First-principles data

## gas-phase dissociation CuCl(C2Me2)⁺ → Cu(C2Me2)⁺ + Cl, C2Me2: 2-butyne
ωB97M-V//ωB97X-D3(BJ) results
remark: not checked against measurements; the double hybrid and the other functionals disagree
dissociation energy at 0 K: 1.78 eV

## MnI(CO)4⁺ → I⁺ + Mn(CO)4 in the gas phase
ωB97M-V//ωB97X-D3(BJ) results
remark: not checked against measurements; includes a large, rough spin-orbit shift; far from the other functionals; a ground state's spin is unsure
dissociation energy at 0 K: 5.80 eV

## gas-phase dissociation SeEt2⁻ (in loosely held pieces) → SeEt + C2H5⁻
ωB97M-V//ωB97X-D3(BJ) results
remark: not checked against measurements; the ion is at best metastable
dissociation energy at 0 K: 2.15 eV

## the gas-phase dissociation Si(OMe)3(O2CH)⁺ → Si(OMe)2(O2CH)⁺ + OCH3
ωB97M-V//ωB97X-D3(BJ) results
remark: not checked against measurements
dissociation energy at 0 K: 1.25 eV

## In(SiCl3)Cl2⁺ → Cl⁺ + In(SiCl3)Cl in the gas phase
ωB97M-V//ωB97X-D3(BJ) results
remark: not checked against measurements
dissociation energy at 0 K: 7.21 eV

## gas-phase dissociation AuMe(PMe3)⁺ → AuMe + PMe3⁺
ωB97M-V//ωB97X-D3(BJ) results
remark: not checked against measurements
dissociation energy at 0 K: 2.07 eV

## dissociation of RuI3⁻ into RuI2 and I⁻ in the gas phase
ωB97M-V//ωB97X-D3(BJ) results
remark: not checked against measurements
dissociation energy at 0 K: 2.41 eV

## the gas-phase dissociation Ge(SMe)4⁺ → Ge(SMe)3⁺ + SMe
ωB97M-V//ωB97X-D3(BJ) results
remark: not checked against measurements
dissociation energy at 0 K: 1.14 eV

## the gas-phase dissociation Y(EtCp)2⁺ (rearranged) → Y(EtCp)⁺ (rearranged) + EtCp
ωB97M-V//ωB97X-D3(BJ) results
remark: not checked against measurements
dissociation energy at 0 K: 5.17 eV

## the gas-phase dissociation ZnMe(OCH2CF3)⁺ → Zn(OCH2CF3)⁺ (rearranged) + CH3
ωB97M-V//ωB97X-D3(BJ) results
remark: not checked against measurements
dissociation energy at 0 K: 1.92 eV

## gas-phase cleavage of the Ag⁺–Cl bond in AgCl⁺ to give Ag⁺ and Cl
ωB97M-V//ωB97X-D3(BJ) results
remark: not checked against measurements
dissociation energy at 0 K: 0.74 eV

## gas-phase dissociation InHMeCl⁺ → InHMe + Cl⁺
ωB97M-V//ωB97X-D3(BJ) results
remark: not checked against measurements
dissociation energy at 0 K: 7.97 eV

## the gas-phase dissociation InH(OEt)⁺ → In(OEt)⁺ + H
ωB97M-V//ωB97X-D3(BJ) results
remark: not checked against measurements
dissociation energy at 0 K: 2.32 eV

## the gas-phase dissociation Ru(PF3)3⁺ → Ru(PF3)2 + PF3⁺
ωB97M-V//ωB97X-D3(BJ) results
remark: not checked against measurements; a ground state's spin is unsure
dissociation energy at 0 K: 5.70 eV

## gas-phase dissociation Pt(MeCp)⁺ → Pt⁺ + MeCp
ωB97M-V//ωB97X-D3(BJ) results
remark: not checked against measurements; far from the other functionals
dissociation energy at 0 K: 4.31 eV

## gas-phase dissociation SiEtCl2⁻ → SiEtCl⁻ + Cl
ωB97M-V//ωB97X-D3(BJ) results
remark: not checked against measurements
dissociation energy at 0 K: 4.79 eV

## unimolecular decomposition ReO2F3⁻ → F + ReO2F2⁻ in vacuum
ωB97M-V//ωB97X-D3(BJ) results
remark: not checked against measurements
dissociation energy at 0 K: 4.45 eV

## the gas-phase dissociation Al(vinyl)Cl2⁺ → AlCl2 + C2H3⁺
ωB97M-V//ωB97X-D3(BJ) results
remark: not checked against measurements
dissociation energy at 0 K: 2.67 eV

## gas-phase dissociation InMe(NMe2)⁺ → InMe + NMe2⁺
ωB97M-V//ωB97X-D3(BJ) results
remark: not checked against measurements; a ground state's spin is unsure; the ion is taken intact, though it has a lower isomer
dissociation energy at 0 K: 3.75 eV

## the gas-phase dissociation TiMeCl⁻ → TiMe⁻ + Cl
ωB97M-V//ωB97X-D3(BJ) results
remark: not checked against measurements; a ground state's spin is unsure
dissociation energy at 0 K: 5.20 eV

## the gas-phase dissociation MoCl4I⁻ → MoCl3I + Cl⁻
ωB97M-V//ωB97X-D3(BJ) results
remark: not checked against measurements
dissociation energy at 0 K: 2.56 eV

## the gas-phase dissociation TiCl3(OSiMe3)⁻ → TiCl2(OSiMe3)⁻ + Cl
ωB97M-V//ωB97X-D3(BJ) results
remark: not checked against measurements
dissociation energy at 0 K: 4.80 eV

## gas-phase dissociation ZrCp(NMe2)2⁻ → Zr(NMe2)2 + Cp⁻
ωB97M-V//ωB97X-D3(BJ) results
remark: not checked against measurements; a ground state's spin is unsure; spin-contaminated; more diffuse functions might bind the anion more; the ion is at best metastable
dissociation energy at 0 K: 2.71 eV

## CrO2(OH)⁺ → O⁺ + CrO(OH) in the gas phase
ωB97M-V//ωB97X-D3(BJ) results
remark: not checked against measurements; the double hybrid and the other functionals disagree; unsure, as CCSD(T) disagrees
dissociation energy at 0 K: 7.72 eV